[r²SCAN] Ni2Ti2GeSi (space group #11): lattice parameter a = 6.184 Å, lattice constant b = 3.679 Å, cell length c = 7.043 Å, theoretical density = 6.504 g cm⁻³, mean NN distance = 2.407 Å, interaxial angle β in the conventional cell = 90.52 deg
[GGA-PBE] Ti2HfN3 (space group #139), neutral N-site vacancy (next to 4 Hf and 2 Ti), 30-atom cell, from the pure elements: E_f = 3.1 eV